PBE gives hexagonal La₂Au₂SnAs (P6̄m2, No. 187) (-3% biaxial (0001) strain at constant perpendicular cell length) an average nearest-neighbor distance of 2.839 Å, a shortest center-to-vertex distance in the As coordination polyhedron of 2.616 Å and a longest As–X distance (X = first-shell neighbor) of 2.616 Å.